First-principles data

AM05 predicts that the cesium sodium telluride Cs3NaTe4 [Immm] has a computed electronic band gap of 0.2 eV. TM predicts that U2RhMg8 [P4/mmm] has a computed electronic band gap of 0.0 eV. HSE06 predicts that Zn4HgSeTe4 [P1] (+2.4% biaxial strain in (001), no Poisson relaxation) has a computed electronic band gap of 1.3 eV. GW (G₀W₀@PBE) gives ZrTeFI [P1] a computed electronic band gap of 1.6 eV. optB88-vdW gives the lithium barium bismuth oxide LiBa4Bi3O12 [Im-3m] a computed electronic band gap of 0.7 eV. HSE06 gives TiC (titanium(IV) carbide) [Cmmm] a computed electronic band gap of 0.0 eV. HSE06 predicts that the copper tin zinc oxide Cu2SnZnO4 [P2/m] (pressurized to 16 GPa) has a computed electronic band gap of 2.1 eV. TASK gives C16H10CdN4O2 [P-1] a computed electronic band gap of 2.9 eV. MN12-SX gives L10 VPt a computed electronic band gap of 0.0 eV. PBEsol gives body-centered tetragonal elemental tin [I4/mmm] a computed electronic band gap of 0.0 eV. As measured, Sn (α (gray tin), Fd-3m) has a band gap of 0.0 eV (zero-gap). r2SCAN predicts that intermetallic Al2Ni [I4/mcm] has a computed electronic band gap of 0.0 eV. r2SCAN gives SrB2PbO6 [R-3] a computed electronic band gap of 2.5 eV. LDA predicts that TaS2 [R-3m] (at 1.5 GPa) has a computed electronic band gap of 0.0 eV. HSE06 gives the hafnium zirconium platinum germanide HfZr2Pt4Ge4 [Immm] a computed electronic band gap of 0.0 eV. BLYP predicts that intermetallic Ti2Rh [I4/mmm] (+3% [001] uniaxial strain, lateral dimensions fixed) has a computed electronic band gap of 0.0 eV. In experiments on unstrained Ti2Rh (phase not stated), the band gap is 0 eV (a metal, no gap). r2SCAN predicts that intermetallic Sc5Rh4Cu [P4/mmm] (strained +3% in shear between [100] and [001]) has a computed electronic band gap of 0.0 eV.